First-principles data

boron-doped wurtzite GaN (4.17% of cation sites), (0001) film, biaxial strain ε = -1%, one Ga46B2N48 quasirandom cell, lowest-lying unconstrained +P to −P path found, 48 f.u. / HSE06 on r2SCAN+rVV10 geometries (remark: not checked against measurements) / ferroelectric switching barrier 111.7 meV per formula unit
polar orthorhombic (Pca21) ZrO2 with Al on 6.25% of the cation sites and Ta on 6.25% of the cation sites, stress-free, one quasi-random Zr28Al2Ta2O64 cell, uniform polarization reversal through the tetragonal structure / HSE06 on r2SCAN+rVV10 geometries (remark: not checked against measurements) / ferroelectric switching barrier 24.4 meV per formula unit